Simulation summary

Compound	Symmetry	System	Method	Remark	Result
In5Ga2Sb7	R3m	-	DFT-PBEsol	-	formation energy -0.07 eV/atom
NaLiCl2	R-3m	(11-20) surface, 7.5 Å film	DFT-PBEsol	-	surface energy σ 0.30 J/m^2
AlAs	Pa-3	(001) surface, 10.4 Å film	DFT-PBEsol	-	surface energy σ 0.62 J/m^2
GaAl$_4$P$_5$	I-4, No. 82	(100) slab, d$_{slab}$ = 17.4 Å	DFT-r2SCAN	-	calculated VBM–CBM gap 1.17 eV
HfTiSe$_4$	P-3m1, No. 164	point defect $\mathrm{V_{Hf}}^{0}$, supercell size: 24 atoms, reference: pure elements	SevenNet-l3i5 (machine-learned potential)	doubtful: it includes the strain energy of another functional's geometry	E$_{form}$ 6.62 eV
LiAuS	Fddd, No. 70	point defect $\mathrm{Cd_{Li}}$, substituted fraction x = 1/8	PBE+D3	doubtful: the moment doesn't fit the electron count, so bands are partly filled on this k-mesh	net μ$_{spin}$ per cell 0.556 μB; largest atomic spin magnetic moment 0.078 μB
CuPt-ordered Ga$_2$AsSb	R3m, No. 160	(11-20) slab, d$_{slab}$ = 8.5 Å	DFT-PBE	-	mean nearest-neighbour (NN) spacing 2.527 angstrom; vertical distance between the film's topmost and bottommost nuclei 7.262 angstrom; minimum interatomic distance 2.466 angstrom
SrNbRu$_2$Si$_2$	P4mm, No. 99	point defect $\mathrm{Ti_{Nb}}$, substituted fraction x = 1/4	DFT-PBE	-	density of states N(E) averaged over approximately E$_F$ ± 0.4 eV 0.712 states/eV per atom
SrCaCrReO6	F-43m	-	PET-OMat-S (machine-learned potential)	doubtful: the cell and its end members may not have kept one structure	ΔE$_{mix}$ vs. Fm-3m Sr$_2$CrReO$_6$ and Fm-3m Ca$_2$CrReO$_6$ 2.210 meV/atom
AgZn$_2$	P6$_3$/mmc, No. 194	(10-10) slab, d$_{slab}$ = 13.1 Å	DFT-PBEsol	-	electron work function 4.42 eV
SrLi$_4$CTe	R3m, No. 160	(11-20) slab, d$_{slab}$ = 8.5 Å	DFT-PBEsol	doubtful: the cells may differ in a second way, such as a distortion that only some of them made, so their differences needn't come from the stated change	electron work function 2.76 eV
As$_2$SbTe$_3$	P3m1, No. 156	-	DFT-PBE	-	a-axis length 4.158 angstrom; cell length c 23.48 angstrom
Cu$_3$CdAl$_8$	Cmmm, No. 65	point defect $\mathrm{Ag_{Cu}}$ (site 2 of 2), substituted fraction x = 1/6	DFT-PBE	doubtful: it includes the strain energy of another functional's geometry	ΔE$_{sub}$ 0.55 eV
Cs$_2$O	R-3m, No. 166	(11-20) slab, d$_{slab}$ = 8.5 Å	HSE06@PBE	-	ionization potential (IP) 3.13 eV
In$_3$GaAl$_2$P$_6$	P3m1, No. 156	-	DFT-PBEsol	-	a-axis length 4.005 angstrom; cell length c 19.70 angstrom
Sc2Ge2Te5	P-3m1	neutral Sc vacancy, 36-atom cell	PW91	doubtful: the moment doesn't fit the electron count, so bands are partly filled on this k-mesh	net μ$_{spin}$ per cell 0.766 μB; largest atomic spin magnetic moment 0.174 μB